Computed values

[transition-state theory on r2SCAN+rVV10] amorphous SiO2 terminated with free OH groups at 1.4 per nm², etch step (*O)2SiF2 + HCl(g) → (*O)SiClF2 + *OH (HCl breaking the Si-O back bond; once the site has reacted with 1 HF), fourfold-coordinated Si, initially 1.58/1.58 Å from its F neighbors and 1.59/1.61 Å from its O neighbors, 1.59 Å bond dissociates, 1.45 nm² simulation cell (remark: this method missed its lab check on barriers; one patch of a glass that a learned potential made; one site of one small amorphous model; the surface is metastable, as it has a lower form): log10 of the elementary-step rate per free surface site in s⁻¹ from the gas at p = 1 Torr and T = 25 °C = -16.2, log10 of the elementary-step rate per free surface site in s⁻¹ from the gas at p = 1 Torr and T = 250 °C = -8.6, log10 of the elementary-step rate per free surface site in s⁻¹ from the gas at p = 1 Torr and T = 600 °C = -4.5, log10(k/s⁻¹) for barrier crossing from the adsorbed state at 25 °C = -12.3, log10(k/s⁻¹) for barrier crossing from the adsorbed state at 250 °C = -2.2, log10(k/s⁻¹) for barrier crossing from the adsorbed state at 600 °C = 3.1